According to rVV10, WSnS2Te2 [Cm] has a bulk modulus of 26 GPa.
At the DFT-HSE06 level, a neutral vacant Te site (Va_{Te}) (next to 1 Hf and 2 Ti) in a sheet of Hf2TiSe2Te4 (27-atom cell, from the pure elements) (remark: doubtful: it includes the strain energy of another functional's geometry) shows a formation energy of 1.95 eV.
According to DFT (LDA), Al-site Ge (Ge_{Al}) in InGa3Al2N6 [C222] (1 in 4) has a calculated widest gap near the Fermi level of 1.597 eV and a calculated gap between filled and empty levels of 0.000 eV.
According to EV93, the (110) surface of Nb2WMo8 [C2/m] (9.3 Å film) has a density of states within about 0.2 eV of the Fermi level of 0.867 states/eV per atom.
At the DFT-PBEsol level, a neutral vacant vanadium site (Va_{V}) in VTe4 [Cccm] (30-atom cell, V-rich) shows a formation energy of 1.76 eV.
At the DFT-r2SCAN level, B-site Se (Se_{B}) in Mg3BN3 [P63/mmc] (1 in 8) shows a lattice constant a of 3.549 Å, a lattice constant c of 16.13 Å, a mean distance from the doped site to its 2 nearest neighbours of 1.779 Å and a change in volume per atom of 1.520 %.
At the HISS level, the (11-20) surface of Cu6InSn [P-6m2] (8.1 Å film) (remark: doubtful) shows a density of states within about 0.2 eV of the Fermi level of 0.228 states/eV per atom.
According to r2SCAN+D3(BJ), Bi substituting for Te in a sheet of MoSeTe (1 in 12) has a calculated widest gap near the Fermi level of 0.864 eV and a calculated gap between filled and empty levels of 0.195 eV.
At the rVV10 level, Cs2LiAgBr4 [P4mm] shows a calculated band gap of 2.00 eV.
According to DFT-PBEsol, MgCdPbHgSe4 [I-4] has an elastic Debye temperature of 98.83 K and a hole mass (harmonic mean over directions) of 0.892 m_e.
According to DFT-HSE06, cinnabar-type HgSe has a calculated widest gap near the Fermi level of 1.474 eV and a calculated gap between filled and empty levels of 1.474 eV. In the lab, HgSe (F-43m) shows a band gap of 0.0 eV (zero-gap material).
According to DFT-r2SCAN, SrCd2 [Imma] has a formation energy of -0.38 eV/atom.
At the TM level, Ge-site As (As_{Ge}) in MgGeP2 [I-42d] (1 in 8) (remark: doubtful: it includes the strain energy of another functional's geometry) shows a substitution energy of 1.49 eV.
According to DFT-PBEsol, a neutral vacant Cd site (Va_{Cd}) (site 1 of 2) in MgCd2Zn4S7 [Cm] (28-atom cell) (remark: doubtful) has a net spin moment of the cell of 0.476 μB and a largest spin moment on one atom of 0.071 μB.
At the DFT-PBEsol level, the (110) surface of MgPd2Zn [P4/mmm] (8.3 Å film) shows a work function of 4.20 eV.
According to DFT-PBEsol, the (001) surface of Ag2Se [Pnma] (13.8 Å film) has an electron affinity of 5.17 eV.
At the PET-MAD-S 1.6 (machine-learned potential) level, the (100) surface of NbWMo [C2/m] (7.8 Å film) shows a surface energy of 3.21 J/m2.
According to SevenNet-l3i5 (machine-learned potential), RbKMgSnTe4 [I222] has a formation energy of -0.77 eV/atom.
At the r2SCAN+rVV10 level, a sheet of CaGe2P2 [R-3m] (1 layer) shows a mean distance to the nearest neighbour of 2.555 Å, a height between the outermost atoms of 6.309 Å and a lattice constant a of 3.714 Å.
According to rVV10, In5Ga3Se6S2 [P3m1] has a formation energy of -0.53 eV/atom.
According to DD-RSH-CAM, Be2Zn2Te3S [Cm] has a calculated band gap of 2.15 eV.
At the DFT-PBEsol level, the (11-20) surface of CaMgAu4In2 [R-3m] (11.9 Å film) shows a density of states within about 0.2 eV of the Fermi level of 0.347 states/eV per atom.
At the DFT-HSE06 level, a neutral vacant Pb site (Va_{Pb}) in Zr5Pb3P [P63/mcm] (36-atom cell) shows a density of states within about 0.4 eV of the Fermi level of 0.502 states/eV per atom.
According to DFT-r2SCAN, a neutral H interstitial in Cd4SnGeO8 [C2/m] (28-atom cell, from the pure elements) has a formation energy of 0.34 eV.
At the SOGGA level, Ge-site Sb (Sb_{Ge}) in LaZn2GaGe [Cmme] (1 in 6) (remark: doubtful: it includes the strain energy of another functional's geometry) shows a substitution energy of 0.61 eV.
At the PBEsol+DMFT level, La2Mn3ZnGe4 [P-4m2] shows a largest lasting moment of a d shell in the paramagnet of 3.081 μB and a largest instantaneous moment of a d shell of 3.316 μB.
According to DFT (LDA), TaWS2Te2 [P-6m2] (remark: doubtful: a reported test of magnetic order or of stability may not show what is said of it) has a density of states within about 0.4 eV of the Fermi level of 0.636 states/eV per atom.
At the CHGNet 0.3.0 (machine-learned potential) level, Gd2AgZn [P4/mmm] shows a volume of 24.3 Å³/atom.
According to SOGGA, the (100) surface of MgAc2O4 [I4/mmm] (7.9 Å film) has an electron affinity of 1.54 eV.
At the DFT-r2SCAN level, Ru3Rh2Co7 [P3m1] shows a density of states within about 0.4 eV of the Fermi level of 0.955 states/eV per atom, a spin polarisation near the Fermi level of -25.67 % and a largest spin moment on one atom of 1.982 μB.
At the vdW-DF2 level, Sr4IrO6 [R-3c] shows a largest spin moment on one atom of 0.560 μB.
At the r2SCAN+rVV10 level, a neutral vacant Sn site (Va_{Sn}) in NbNiSn [P63/mmc] (36-atom cell) shows a density of states within about 0.4 eV of the Fermi level of 0.781 states/eV per atom.